## TiNiPt2AlGa (Amm2)
HSE06 results
remark: doubtful: it includes the strain energy of another functional's geometry
energy relative to the Pmm2 order with 0% unlike pairs: 6.648 meV/atom